WO3 (tungstic oxide) in No. 122 / hybrid DFT (HSE06) / calculated band gap: 4.09 eV; vs expt.: WO3 (P21/c): band gap = 2.8 eV (n-type)
negatively charged NV defect in cubic SiC with two tin atoms in cap positions and carbon in the side position at a strain of (+2%, −1.3%, −2%) / r2SCAN energies of spin-polarised determinants / zero-spin state above the triplet: 0.053 eV